{"formula": "K2S", "sg": "Fm-3m", "case": "(111) face, 8.5 Å thick film", "xc": "HSE06@PBE", "IP [eV]": 3.94}
{"formula": "CuGaS2", "sg": "P4/mmm", "case": "neutral S-on-Cu antisite (SCu), 32-atom supercell", "xc": "r2SCAN meta-GGA", "average outward displacement of the defect's nearest neighbors [Å]": 0.042, "maximum host-atom displacement [Å]": 0.320}